1. O monovacancy close to the am-SiO₂/beta-Ga₂O₃(-201) heterointerface, 4.2 Å into the amorphous SiO2 from interface 2, at a site bonded to 2 Si: DFT (r2SCAN) (remark: one site in one model; the same calculation in HSE06 missed its lab check) effective U for charge state +1 0.37 eV
2. (0001)-oriented wurtzite Al₀.₆₇Sc₀.₃₃N between shorted (110)-oriented tungsten electrodes, 8 cation planes thick, ordered alloy with zigzag chains of the rarer cation, bcc W strained to fit the film, abrupt single-domain model, with 1/3 N removed for each outermost cation at its top interface, polarized toward the top interface: RPBE on r2SCAN+rVV10 geometries (remark: not checked against measurements) through-thickness electric field in the film (positive along P, negative against it) 0.9 MV/cm
3. NiSi in Pnma, Pt-H pair (Pt on Ni's site and interstitial H), MnP type structure, 96-site supercell, 2.18 Å apart, sharing 1 host neighbour, H beside 2 Ni and 2 Si: DFT (r2SCAN) V_rel(pair) − ΣV_rel(isolated defects) 0.6 Å3, maximum displacement d_max of the host atoms 0.21 Å, Bader charge on Pt -1.54 e, d_min(Pt-Si) 2.39 Å, Pt off-site displacement 0.07 Å, Bader charge on H -0.39 e
4. HfSiO4 in I41/amd, F on O's site next to Y on Hf's site, charge -1, spin 1/2, about Cs symmetry, nucleus: Si with 4 O at 1.64 to 1.68 Å, 2.89 Å from the atom with the most spin: r2SCAN on HSE06 geometries (remark: this charge is never the stable one; the isotropic part lacks core polarization) isotropic ²⁹Si hyperfine parameter A_iso -28.6 MHz, A_dip(²⁹Si) (A∥ = A_iso + 2A_dip) -8.13 MHz
5. SiH₂Cl₂/diamond(100)-2×1 (bare, symmetric dimers), coverage 0.99 per nm², intact: HSE06-D3//r2SCAN+rVV10 (remark: the same calculation in r2SCAN+rVV10 missed its lab check; at best metastable, as a reacted form is lower in r2SCAN+rVV10) adsorption energy, negative when adsorption is favourable -0.43 eV
6. 4H-SiC in P63mc, Be on Si's site next to Mg on Si's site, on the hexagonal site of Si and the hexagonal site of Si, net spin 2 μB at charge 0 and 1 μB at charge -1, in a metastable form at charge -1: hybrid DFT (HSE06) (remark: the spin is unsure; the carrier changes its orbital on the way; from an extrapolated curve; such barriers missed their lab check, and real ones can be far lower) classical hole trapping barrier from configuration-coordinate potential energy curves, defect charge -1 before capture 0.15 eV
7. interstitial H in amorphous Ga-Sn oxide (Ga:Sn = 1:1), charge -1, with H bonded to Ga at 1.59 Å, Ga at 1.65 Å, and 2.22 Å from the nearest O: DFT (r2SCAN) (remark: a learned potential made the glass; this method's wavenumbers just missed their lab check) highest harmonic vibrational frequency of H 2133 cm⁻¹, Bader charge of H -0.44 e
8. AlN, complex of a sulfur-for-nitrogen substitution and an aluminum vacancy, net spin 1 μB at charge -1 and 0 μB at charge -2: hybrid DFT (HSE06) (remark: such values missed their lab check) Franck–Condon relaxation energy in charge state -1 after a vertical transition from charge state -2 0.74 eV, Huang–Rhys factor on the q = -1 potential energy surface, starting from the q = -2 structure 11, effective phonon frequency ħΩ for charge state -1 in the -1/-2 configuration coordinate diagram 55 meV, Franck–Condon relaxation energy in charge state -2 after a vertical transition from charge state -1 0.81 eV, Huang–Rhys factor on the q = -2 potential energy surface, starting from the q = -1 structure 12, effective phonon frequency ħΩ for charge state -2 in the -1/-2 configuration coordinate diagram 60 meV
9. a-InZnO (In:Zn = 1:5), H atom (neighbours Zn at 1.63 Å (which has 3 O), Zn at 1.67 Å (3 O); nearest O at 2.57 and 2.85 Å) at interstitial H (charge -1; as H on metal; nearest metals Zn at 1.6 Å, Zn at 1.7 Å, Zn at 2.9 Å, Zn at 3.2 Å and Zn at 3.2 Å): HSE06 on r2SCAN geometries (remark: such values missed their lab check, which had only other elements; a learned potential made the glass; usually not the lowest form at this charge; includes a lasting rearrangement of the glass; the sign means little, as η is near 1) ²H QCC (C_Q) 0.051 MHz, asymmetry ηQ of the quadrupole coupling tensor 0.95
10. adsorbate-free Ir (111) facet, I atom (bonded to Ti, and to 3 Ir of the surface) of intact adsorbed TiI4, coverage 0.98 per nm²: RPBE ΔSCF on r2SCAN+rVV10 geometries (remark: its lab check passed, but had no case like this; partly dissociated, with a bond stretched by over 18%; at best metastable, as a reacted form is lower) EB(I 3d5/2) (EF = 0, calibrated to one experimental line) 619.89 eV
11. amorphous 2:3:1 indium-gallium-zinc oxide, Ga atom (bonded to 4 O; 3.43 Å from the defect) at an O vacancy (charge 0; the missing O was bonded to 1 In, 2 Ga and 1 Zn; nearest metals In at 1.6 Å, Ga at 1.7 Å, Ga at 2.3 Å, Zn at 2.8 Å and Ga at 3.4 Å): DFT (r2SCAN) (remark: not checked against measurements; a learned potential made the glass; with the core hole its sign may differ) initial-state chemical shift of the Ga 1s binding energy from its mean in the defect-free film 0.12 eV, Ga 1s binding energy shift in the initial-state approximation, relative to the same atom without the defect -0.03 eV
12. α-quartz SiO₂(0001) with 9.7 geminal silanols per nm² plus 2.8 HF per nm², one impact of a neutral 50 eV Ar atom, incident along the normal, on a line that passes 1.49 Å from H 2.4 Å above the top and 1.65 Å from O 1.6 Å above the top, slab at 0 K, at the moment of the greatest force on the projectile: RPBE on r2SCAN geometries (remark: not checked against measurements; one trajectory, not a mean) P.E. w.r.t. the resting slab and a non-interacting projectile 18.41 eV
13. gaseous Hf(NHMe)(NMe2)3, name: tris(dimethylamido)(methylamido)hafnium: binary-encounter-Bethe (BEB) theory on Hartree-Fock orbitals with an ωB97M-V threshold (remark: not checked against measurements) total cross section for ionization by electron impact at 8 eV 0.100 Å², total cross section for ionization by electron impact at 10 eV 0.808 Å², total cross section for ionization by electron impact at 12 eV 2.06 Å², total cross section for ionization by electron impact at 15 eV 4.77 Å², total cross section for ionization by electron impact at 20 eV 11.5 Å², total cross section for ionization by electron impact at 30 eV 21.8 Å²
14. gaseous CoCl2(PH3), name: dichloro(phosphine)cobalt: G0W0@ωB97X-D3(BJ)//ωB97X-D3(BJ) (remark: not checked against measurements) BE of occupied level 25 (levels counted from the highest, degeneracies grouped) 23.9 eV
15. Al/H co-substituted polar orthorhombic ZrO₂, Al at 3.12% of the cation sublattice and H at 1.56% of the anion sublattice, stress-free, one quasi-random Zr31AlO63H cell, uniform polarization reversal with oxygen crossing the cation planes, through Pbcm: r2SCAN+rVV10 (remark: not checked against measurements) activation barrier for ferroelectric switching 129.4 meV per formula unit, end-point energy difference of the switching path (final minus initial) at fixed dopant arrangement 17.0 meV per formula unit, Ps = ΔP/2 along the c axis 69.6 μC/cm²
16. a-InGaO (In:Ga = 1:2), O atom (bonded to 1 In and 2 Ga at 1.83 to 2.16 Å), defect-free, quenched sample 8: DFT (r2SCAN) (remark: such values missed their lab check; a learned potential made the glass) ¹⁷O quadrupole coupling constant (C_Q) 5.11 MHz, asymmetry ηQ of the quadrupole coupling tensor 0.14
17. the reaction CH3CH2OH* → CH2CH2OH* + H* on Ru(0001) precovered with 1.9 (Cp) per nm², 1.59 nm² cell: rev-vdW-DF2 (remark: not checked against measurements) ΔE of reaction with adsorbates at infinite separation -0.22 eV
18. a free-standing (101) film of 8 cation layers cut from polar orthorhombic (Pca21) Hf0.5Zr0.5O2, polar axis c, Hf and Zr in alternate planes, with 1 × (O added as a peroxide) on each face per 37 Å² cell: one-shot HSE06 on r2SCAN+rVV10 orbitals and geometries (remark: not checked against measurements; it may have no barrier to the lower form; only metastable; the k-mesh can miss a band edge) ionization potential E_vac − E_VBM at the positively polarized surface 5.49 eV, E_vac − E_VBM at the negative polar surface 7.71 eV, Eea (positively polarised face) 1.76 eV, EA (negative polar face) 3.97 eV, computed electronic band gap (counting any surface states) 3.7 eV
19. a-GaZnO (Ga:Zn = 2:1), O atom (bonded to 3 Ga; 3.21 Å from the defect) at interstitial H (charge +1; as a hydroxyl; nearest metals Zn at 2.4 Å, Ga at 2.5 Å, Ga at 2.8 Å, Ga at 2.8 Å and Ga at 2.9 Å): DFT (r2SCAN) (remark: not checked against measurements; a learned potential made the glass; includes a lasting rearrangement of the glass; without the cell's charged background, about 0.2 eV higher per unit of positive charge; with the core hole its sign may differ) initial-state chemical shift of the O 1s binding energy from its mean in the defect-free film 0.59 eV, O 1s binding energy shift in the initial-state approximation, relative to the same atom without the defect 0.17 eV
20. TaN in Fm-3m, #225, free-standing 1.91 nm thick (111) film, 15 atomic layers, both faces Ta-terminated, 300 K, current along [1-21]: PBEsol + non-self-consistent spin-orbit coupling on rescaled r2SCAN geometries (remark: not checked against measurements) G_ball/W (ΔEF = -0.2 eV) 19.7 G₀/nm, G_ball/W (ΔEF = -0.1 eV) 20.6 G₀/nm, G_ball/W (ΔEF = +0.1 eV) 22.7 G₀/nm, G_ball/W (ΔEF = +0.2 eV) 22.5 G₀/nm
21. Pca2_1 Hf₀.₅Zr₀.₅O₂:Sr with 3.12% Sr on the cation sublattice and 1.56% compensating plus 3.12% uncompensated V_O on the O sublattice, stress-free, one quasi-random Zr16Hf15SrO61 cell: DFT-PBEsol (remark: not checked against measurements) mean static dielectric constant at fixed strain 25.6, tr(ε∞)/3 5.80, κ along the long axis a (static, fixed strain) 23.2, static dielectric tensor component ε22 at constant strain 27.3, εc at fixed strain (static, polar axis) 26.4
22. the gas-phase protolysis TaH3(CH3O)2 + H2 → TaH4(CH3O) + CH3OH: r2SCAN-D4//ωB97X-D3(BJ) (remark: the same calculation in ωB97M-V missed its lab check on transition metals' reaction enthalpies) 298 K reaction enthalpy 207.3 kJ/mol
23. Nb₄N₃ in I4/mmm, #139, dissolved Fe, rich limits set by the pure elements or spontaneous vacancies, ignoring other compounds: optB86b-vdW on r2SCAN geometries (remark: the same calculation in r2SCAN missed its lab check) Q (V_Nb mechanism, equilibrium, Nb-rich, from the most stable site) 5.12 eV, activation energy for Nb-vacancy-mediated diffusion at equilibrium under N-rich conditions, referenced to the most stable site 3.11 eV
24. amorphous 2:1:1 indium-gallium-zinc oxide, Zn atom (bonded to 4 O; 2.63 Å from the defect) at interstitial H (charge -1; as a hydroxyl; nearest metals Zn at 2.6 Å, Ga at 2.7 Å, In at 2.7 Å, In at 2.7 Å and Zn at 3.1 Å): DFT (r2SCAN) (remark: not checked against measurements; a learned potential made the glass; it may ionize in a larger cell; metals trap two of the electrons, and in HSE06 such forms are almost never as stable as charge +1; without the cell's charged background, about 0.2 eV higher per unit of positive charge; with the core hole its sign may differ) initial-state chemical shift of the Zn 1s binding energy from its mean in the defect-free film 0.11 eV, Zn 1s binding energy shift in the initial-state approximation, relative to the same atom without the defect -0.06 eV
25. wurtzite CdS in P6₃mc, #186, platinum-for-cadmium substitution: r2SCAN+rVV10 (remark: this charge state isn't settled) Q_Bader(Pt), q = +1 0.45 e
26. SrTiO₃ (perovskite, 8 f.u. cell, 4 Ca in place of Sr), one quasi-random cell, (111) film at -2% biaxial strain, space group P1: DFT (LDA) (remark: not checked against measurements) ½(σ11 + σ22) in the film plane (positive when tensile) -7.1 GPa
27. dissociation of adsorbed SiHF₃ into adsorbed SiHF₂ and F on Rh(100): optB88-vdW//rev-vdW-DF2 (remark: the same calculation in rev-vdW-DF2 missed its lab check; it probably has a faster way to split; DFT didn't follow the whole path) energy barrier for the surface reaction from the adsorbed initial state 0.73 eV, transition-state energy relative to the gas-phase reactant 0.44 eV
28. rearranged form of bare β-Si3N4(0001), one impact of a neutral 50 eV Ar atom, incident at 55° from the normal, on a line that passes 0.82 Å from N 0.5 Å below the top and 1.53 Å from Si 1.9 Å below the top, slab at 0 K, depths below the host's highest atom, negative above it: r2SCAN molecular dynamics (remark: one trajectory, not a mean) distance of the incident particle from the nearest target atom 25.9 fs into the simulation 2.45 Å, distance of the incident particle from the nearest target atom 30.2 fs into the simulation 1.90 Å, distance of the incident particle from the nearest target atom 42.1 fs into the simulation 1.60 Å, distance of the incident particle from the nearest target atom 43.4 fs into the simulation 1.55 Å, distance of the incident particle from the nearest target atom 56.7 fs into the simulation 2.25 Å, distance of the incident particle from the nearest target atom 87.2 fs into the simulation 3.06 Å
29. reaction Al(C2H5)2(Cp)* → Al(C2H5)2* + (Cp)* on Al-terminated Ni2Al3(10-11): harmonic transition-state theory on optB88-vdW//rev-vdW-DF2 (remark: the same calculation in rev-vdW-DF2 missed its lab check on barriers; an adsorbate's ring lies on the surface, and has nearly left its metal; the barrier may be too low, as DFT didn't follow the whole path) log10 kf(200 °C) in s⁻¹ 7.8, log10 kf(300 °C) in s⁻¹ 8.4, log10 kf(400 °C) in s⁻¹ 8.9
30. Si(100)-(2×1) with two H atoms per dimer, one at each end, C atom (in C5H3F6O2; bonded to 3 F and C; one of 2 alike) of reacted hexafluoroacetylacetone (enol) (turned into C5H3F6O2 (with H from the slab, on Si)), coverage 0.85 per nm²: r2SCAN ΔSCF on r2SCAN+rVV10 geometries (remark: not checked against measurements; other products may be lower) C 1s BE shift relative to the free Hhfac molecule (C bonded to 3 F and C), 2-atom average -1.92 eV, initial-state part of the C 1s shift (relative to C bonded to 3 F and C in gaseous Hhfac, a mean over 2 such atoms) -0.93 eV, final-state (screening) part of the C 1s shift (relative to C bonded to 3 F and C in gaseous Hhfac, a mean over 2 such atoms) -0.99 eV
31. MgO in Fm-3m, B on O's site, neutral, 3 unpaired electrons, 1e20 defects/cm³: HSE06 (partly with r2SCAN force constants) + T-matrix and Boltzmann transport (remark: the same calculation in r2SCAN missed its lab check; leaves out scattering by the defect's spin or reorientation) lattice thermal conductivity (LTC) at T = 200 K 73.0 W m-1 K-1, lattice thermal conductivity (LTC) at T = 400 K 34.9 W m-1 K-1, lattice thermal conductivity (LTC) at T = 600 K 22.5 W m-1 K-1
32. F₂ on the fluorinated rutile SnO₂(110) surface carrying 4.7 terminal and 4.7 bridging F atoms per nm², coverage 0.78 per nm², intact: RPBE-D3//r2SCAN+rVV10 (remark: not checked against measurements; depends on the slab's thickness) adsorption energy, negative when adsorption is favourable -0.06 eV